Simulation summary

According to DD-PBE0 on HSE06 geometries, Fe at the Si position (Fe_Si) in sinoite (Si2N2O) (charge 0, spin 2, about C1 symmetry, nucleus: Si with 1 O at 1.62 Å and 3 N at 1.72 to 1.73 Å, 3.14 Å from the atom with the most spin) has a spin density integrated over the atom's Voronoi cell of 0.010 electrons. At the r2SCAN-D4//PBE0-D3(BJ) level, the gas-phase reaction Ru(hfac)2 + H2O → Ru(OH)(hfac) + Hhfac (hfac: hexafluoroacetylacetonato) (remark: not checked against measurements; a ground state's spin is unsure) shows a heat of reaction at 298 K (ΔH, negative if exothermic) of 175.1 kJ/mol. At the r2SCAN+rVV10 level, a surface O atom (bonded to H and 2 Al, and to Hf of the adsorbate; donating an H bond to O; 1.3 Å below the adsorbate-free surface's top heavy atom) beside intact adsorbed HfI4 on amorphous Al2O3 with 7.2 OH per nm² (coverage 0.90 per nm²) (remark: one small patch, and a learned potential made the glass; the surface is metastable, as it has a lower form; a bond of the surface opens) shows a d(O–H) of 1.00 Å, a distance from O to its nearest bonded Al neighbour of 1.89 Å, an O-Al bond length (max) of 1.92 Å, an O–Hf bond length to the adsorbate of 2.42 Å and a H···O distance as donor D in D–H···O of 1.77 Å. At the r2SCAN+rVV10 level, HfCl4 adsorbed on a full inhibitor layer of methanesulfonic acid (bound by MeSO3H → CH3SO3* + ½ H2; 5.7 per nm²), less one molecule per cell, on bare Ru(0001) (1.57 nm² cell) (remark: not checked against measurements; a better pose may have been missed; the inhibitors move aside, over an unknown barrier) shows an adsorption energy of the intact molecule, negative when bound of -1.42 eV. At the vdW-DF2 level, Rh(acac)3 adsorbed on bare Cu(111) (coverage 0.67 per nm², intact) (remark: the same calculation in r2SCAN+rVV10 missed its lab check) shows an E_ad (negative values indicate attraction to the surface) of -0.50 eV. At the rev-vdW-DF2 level, H2 adsorbed on bare NiSi(010), in the setting Pnma, whose b is the shortest axis (coverage 0.89 per nm², intact) (remark: not checked against measurements; may include a relaxation of the slab itself; the thin slab distorts; the surface is metastable, as it has a lower form) shows an E_ad (negative values indicate attraction to the surface) of -0.17 eV. At the HSE06 level, As at a substitutional site complexed with Zn at a substitutional site (As_Si–Zn_Si) in diamond cubic Si in Fd-3m, #227 (charge +1, spin 1, about C3v symmetry, nucleus: Si with 4 Si at 2.33 to 2.36 Å, 3.86 Å from the atom with the most spin, mean of 3 alike) (remark: the ground state is unsure; probably depends on the cell's size; the isotropic part lacks core polarization) shows an eigenvalue of A(²⁹Si) closest to zero of 1.32 MHz, an intermediate-magnitude principal value of the ²⁹Si hyperfine tensor of 3.43 MHz and a largest-magnitude principal component of A(²⁹Si) of 4.38 MHz. According to CCSD(T)//ωB97X-D3(BJ), dissociative electron ionisation of an isolated YOCl molecule giving neutral YCl, O⁺ and 2 outgoing electrons (remark: not checked against measurements) has a thermodynamic threshold (T = 0 K) of 19.99 eV. According to scalar-relativistic PBE0, the isolated neutral Zr–Ba diatomic system (lowest unrestricted SCF solution located) (remark: unlike r2SCAN's) has a difference between the numbers of majority- and minority-spin electrons at 0.45 Å of 4, a difference between the numbers of majority- and minority-spin electrons at 2 Å of 0.00, a difference between the numbers of majority- and minority-spin electrons at 2.2 Å of 0.00 and a difference between the numbers of majority- and minority-spin electrons at 2.4 Å of 4. According to r2SCAN, O at the Ru/TiN coincidence phase boundary, (0001) plane of Ru against the N-terminated (111) plane of TiN (most stable site, solute coverage 1 atom per 1.01 nm², 16:13 coincidence cell, 13.9° rotation, TiN strained 0.3% and 0.3%) (remark: an idealized interface, with no sites tried inside the TiN) has a distance between the oxygen solute and its closest ruthenium neighbor of 1.98 Å, a Q_Bader(O solute) of -0.88 e and a Voronoi cell volume of the O solute of 12.6 Å^3. At the DD-r2SCAN level, N at the C position complexed with a Si vacancy (N_C–V_Si) in 4H-SiC (global-minimum configuration found for each charge state) (remark: not checked against measurements) shows a lowest principal value of the force dipole tensor at defect charge q = 0 (positive when it dilates the crystal) of -3.5 eV, an intermediate eigenvalue of the elastic dipole tensor in charge state 0 (positive for lattice expansion) of -1.0 eV and a highest principal component of the elastic dipole tensor, P_max (charge state 0, positive for expansion of the host) of 7.0 eV. According to PBE0-D3(BJ)//ωB97X-D3(BJ), the gas-phase DEA process e⁻ + Co(OAc) → Co + OAc⁻ (remark: not checked against measurements) has a thermodynamic threshold (T = 0 K) of 0.60 eV. At the r2SCAN-D4//ωB97X-D3(BJ) level, the gas-phase dissociative electron attachment e⁻ + BBrI → BBr⁻ + I (remark: not checked against measurements) shows a thermodynamic threshold (T = 0 K) of 1.97 eV. According to PBEsol, germanium-doped ZrO2 in the polar Pca2_1 phase, Ge on 6.25% of cation sites (ε_biax = +1%, (001) film, one Zr30Ge2O64 SQS, monodomain, axes: 1 long, 3 along P (P = 0 in fluorite)) (remark: not checked against measurements) has a clamped-film piezoelectric coefficient d33,f along the film normal of -5.71 pm/V. At the PBEsol + Boltzmann transport with a constant relaxation time level, Nb4V2Si5 in Ibam, #72 (geometry optimized at the r²SCAN level, axis convention c < a < b) (remark: the same calculation in r2SCAN missed its lab check on Hall coefficients for a constant mean free path; a component's sign depends on the scattering that is assumed) shows an ordinary Hall coefficient for B ∥ a and ω_cτ ≪ 1 at 295 K (R_H < 0 for electrons) of -5.38 ×10⁻¹⁰ m³/C, an ordinary Hall coefficient for B ∥ b and ω_cτ ≪ 1 at 295 K (R_H < 0 for electrons) of -3.28 ×10⁻¹⁰ m³/C, a weak-field ordinary Hall constant at 295 K for a c-axis field (positive if hole-like) of -2.76 ×10⁻¹⁰ m³/C and an ordinary ⟨R_H⟩ (295 K, B → 0, orientation average) of -3.81 ×10⁻¹⁰ m³/C. According to rev-vdW-DF2//r2SCAN+rVV10, the reaction HfCl4 → HfCl3* + Cl* at a full inhibitor layer of butylphosphonic acid (bound by BuPO3H2 → PC4H10O3* + ½ H2; 5.9 per nm²), less one molecule per cell, on clean Mo(110) surface (in-plane cell area 1.54 nm²) (remark: not checked against measurements; a lower path may exist; an unconfirmed saddle; the reference layer relaxed to a lower form; the top may be a constrained point on the way into the layer) has a TS energy relative to separated reactants of 1.61 eV, an activation barrier from the adsorbed state of 1.96 eV and a change in transition-state energy on inhibition, inhibited minus uninhibited, most favourable site on each surface of 4.46 eV.